Simulation summary

Compound & Space group & Method & Remark & Result \\
\hline
trigonal Cu$_{2}$Ni$_{2}$Co & #164 & r²SCAN & - & mean atomic volume 11 A^3/atom \\
triclinic C$_{48}$H$_{26}$N$_{20}$ & #2 & HSE06+D3(BJ) & doubtful: the gap is so narrow that the bands may be crossed or inverted & computed minimum direct energy gap 0.189 eV \\
SnSeTe & P3m1 & rev-vdW-DF2 & - & density 6.450 g/cc; average nearest-neighbor distance 2.928 Å; a 4.192 Å; lattice constant c 5.502 Å; average nearest-neighbor distance at the 6-coordinate Sn site 2.947 Å \\
monoclinic InSc$_{6}$AlN$_{8}$ & #12 & r²SCAN & - & directionally averaged hole effective mass (harmonic mean) 0.385 m_0 \\